K₃EuV₂O₈ [P2₁/m]
functional: DFT-r2SCAN
vibrational Helmholtz free energy at 50 K: 60 meV/atom
vibrational Helmholtz free energy at 100 K: 57 meV/atom
vibrational Helmholtz free energy at 200 K: 42 meV/atom
vibrational Helmholtz free energy at 298 K: 20 meV/atom
vibrational Helmholtz free energy at 600 K: -87 meV/atom
vibrational Helmholtz free energy at 1000 K: -284 meV/atom